Calculations on the recoil ejection of CuF from the surface of initially clean Cu(111) surface with F at a coverage of 9.1 × 10¹⁴ cm⁻² (kick along the outward normal to the group CuF as a whole with ligands that it shared with its neighbours, which has 9 Cu-Cu, 1 Cu-F and 2 F-Cu bonds to the surface and whose Cu lies 1.33 Å below the highest atom, 0.66 nm² cell at 0 K, one trajectory after a recoil of 6.213 eV) with r2SCAN molecular dynamics (remark: may be off, as the trajectory didn't conserve energy well) yield a potential energy change at 14.7 fs of 0.80 eV, a potential energy change at 29.21 fs of 1.29 eV, a potential energy change at 46.89 fs of 2.15 eV, a potential energy change at 64.09 fs of 2.79 eV, a potential energy change at 85.97 fs of 3.61 eV and a potential energy change at 112.09 fs of 3.83 eV.
With r2SCAN molecular dynamics, we obtain for one impact of a neutral 25 eV Cl atom on clean Mo(110) (target at 0 K, bombarded at normal incidence, line of incidence 0.87 Å from Mo in the surface plane and 0.84 Å from Mo 2.1 Å beneath it, depth zero at the highest host atom, negative on the vacuum side) (remark: one trajectory, not a mean) a potential energy change at 0.7 fs of -2.13 eV, a potential energy change at 5.9 fs of -3.19 eV, a potential energy change at 10.9 fs of -3.83 eV, a potential energy change at 16.1 fs of 1.45 eV, a potential energy change at 20.6 fs of 11.38 eV and a potential energy change at 24.3 fs of 5.34 eV.
With r2SCAN molecular dynamics, we obtain for one impact of a neutral 6.8 eV Xe atom on clean Pt(111) (incident axis tilted 45° from the surface normal, two top-layer Pt atoms 1.09 and 1.00 Å off axis, slab T = 0 K, depth from the top host atom (+ below, − above)) (remark: one trajectory, not a mean) a potential energy change at 118.5 fs of 3.09 eV, a potential energy change at 142 fs of 1.61 eV, a potential energy change at 200 fs of 1.68 eV, a potential energy change at 227.9 fs of 1.98 eV, a potential energy change at 255.7 fs of 1.72 eV and a potential energy change at 311.6 fs of 1.39 eV.
With r2SCAN molecular dynamics, we obtain for one impact of a neutral 25 eV Ar atom on Br-terminated Si(100)-(2×1) (one Br per dimer atom) (incident along the normal, aimed at a point 0.1 Å from the highest atom, which is Br, on a line that passes 0.10 Å from Br 2.1 Å above the top and 0.70 Å from Si at the top, slab at 0 K, depths below the host's highest atom, negative above it) (remark: one trajectory, not a mean) a potential energy change at 48.8 fs of 3.56 eV, a potential energy change at 89.7 fs of 9.10 eV and a potential energy change at 467.7 fs of 8.99 eV.
With r2SCAN molecular dynamics, we obtain for one impact of a neutral 25 eV He atom on clean W(100) (perpendicular impact on a slab at 0 K, lateral offsets of 1.65 and 1.80 Å from two uppermost W atoms, depth positive below the highest host atom and negative above) (remark: one trajectory, not a mean) a potential energy change at 12.5 fs of 21.67 eV, a potential energy change at 13.8 fs of 12.85 eV, a potential energy change at 21.7 fs of 6.96 eV, a potential energy change at 28.2 fs of 3.98 eV, a potential energy change at 32.4 fs of 1.28 eV and a potential energy change at 38.4 fs of 1.20 eV.
Calculations on one impact of a neutral 14 eV Ar atom on C(0001) (graphite) (incident axis tilted 45° from the surface normal, two top-layer C atoms 1.42 and 0.43 Å off axis, slab T = 0 K, depth from the top host atom (+ below, − above)) with r2SCAN molecular dynamics (remark: one trajectory, not a mean) yield a potential energy change at 1.3 fs of -0.03 eV, a potential energy change at 9.2 fs of 0.13 eV, a potential energy change at 17.2 fs of 0.98 eV, a potential energy change at 25.7 fs of 3.13 eV, a potential energy change at 31.5 fs of 4.31 eV and a potential energy change at 35.7 fs of 4.70 eV.
Calculations on the recoil ejection of GeH from the surface of H:Si<sub>0.5</sub>Ge<sub>0.5</sub>(100)-2×1 with one terminal H on each of the two atoms of every dimer (kick along the outward normal to the group GeH as a whole, which has 1 Ge-Ge and 2 Ge-Si bonds to the surface and whose Ge lies 1.46 Å below the highest atom, 1.22 nm² cell at 0 K, one trajectory after a recoil of 9.53 eV) with r2SCAN molecular dynamics yield a potential energy change at 112.58 fs of 6.86 eV, a potential energy change at 140.42 fs of 6.70 eV and a potential energy change at 174.02 fs of 6.92 eV.
Calculations on one impact of a neutral 25 eV Ar atom on single-layer MoS<sub>2</sub> (perpendicular impact on a slab at 0 K, lateral offsets of 1.44 and 1.89 Å from two uppermost S atoms, depth positive below the highest host atom and negative above) with r2SCAN molecular dynamics (remark: one trajectory, not a mean) yield a potential energy change at 682.7 fs of 7.07 eV.
With r2SCAN molecular dynamics, we obtain for one impact of a neutral 25 eV Ar atom on a-SiO<sub>2</sub> with 1.4 free OH/nm² (incident along the normal, aimed at a point 0.1 Å from the highest Si atom, on a line that passes 1.28 Å from O at the top and 1.96 Å from H 0.1 Å above the top, slab at 0 K, depths below the host's highest atom, negative above it) (remark: one trajectory, not a mean; a learned potential made the glass) a potential energy change at 65.8 fs of 10.69 eV, a potential energy change at 80.8 fs of 12.40 eV, a potential energy change at 95.8 fs of 13.05 eV and a potential energy change at 136 fs of 10.24 eV.
Calculations on the recoil ejection of H from the surface of β-Si3N4(0001) with 6.0 Cl and 6.0 NH per nm² (5.4 eV H recoil perpendicular to and away from the surface, site 1.01 Å below the outermost atom, 1 H–N surface bond, cell area 1.50 nm², 0 K, one run) with r2SCAN molecular dynamics yield a potential energy change at 1.81 fs of 2.09 eV, a potential energy change at 4.44 fs of 4.21 eV, a potential energy change at 10.61 fs of 5.08 eV, a potential energy change at 20.3 fs of 5.10 eV, a potential energy change at 28.58 fs of 5.10 eV and a potential energy change at 36.31 fs of 5.03 eV.
Calculations on the recoil ejection of OH from the surface of amorphous Si2N2O with 1.7 NH2, 3.4 OH and 3.4 NH per nm² (kick along the outward normal to the group OH as a whole, which has 1 O-Si bond to the surface and whose O lies 1.02 Å below the highest atom, 1.18 nm² cell at 0 K, one trajectory after a recoil of 7.624 eV) with r2SCAN molecular dynamics (remark: a learned potential made the glass) yield a potential energy change at 5.84 fs of 1.42 eV, a potential energy change at 12.97 fs of 3.29 eV, a potential energy change at 20.83 fs of 4.60 eV, a potential energy change at 31.49 fs of 5.46 eV, a potential energy change at 44.96 fs of 5.98 eV and a potential energy change at 62.96 fs of 6.35 eV.
Calculations on the recoil ejection of Cl from the surface of initially clean Ru(0001) surface with Cl at a coverage of 11.9 × 10¹⁴ cm⁻² (single recoil event of 2.976 eV, outermost Cl knocked outward at 0° to the surface normal, 1 Cl-Ru bond to the substrate, 0.76 nm² supercell at 0 K) with r2SCAN molecular dynamics yield a potential energy change at 14.65 fs of 0.62 eV, a potential energy change at 28.03 fs of 1.22 eV, a potential energy change at 47.21 fs of 1.79 eV, a potential energy change at 71.15 fs of 2.16 eV and a potential energy change at 97.94 fs of 2.35 eV.